Within r2SCAN, the Si(001)–NiSi₂ interface, with segregated Y is found to have an interface energy of 0.20 J/m². Within r2SCAN, TiSi on Si(110) is found to have an interface energy of 1.39 J/m².